First-principles data

When C15H16N2O3 [P-1] is calculated with r2SCAN+rVV10, the electrons per atom (filled shells, C 2p) is 2.7, the band centre from the valence band top (filled shells, C 2p) is -4.86 eV, the electrons per atom (filled shells, H 1s) is 0.6, the band centre from the valence band top (filled shells, H 1s) is -6.07 eV, the electrons per atom (filled shells, O 2p) is 4.5 and the band centre from the valence band top (filled shells, O 2p) is -3.32 eV.
When Ti3TeO8 [P1] is calculated with DFT (r2SCAN), the electrons per atom (filled shells, Ti 3d) is 2.0, the band centre from the valence band top (filled shells, Ti 3d) is -2.84 eV, the electrons per atom (filled shells, Te 5s) is 1.4, the band centre from the valence band top (filled shells, Te 5s) is -7.55 eV, the electrons per atom (filled shells, Te 5p) is 1.8 and the band centre from the valence band top (filled shells, Te 5p) is -4.16 eV.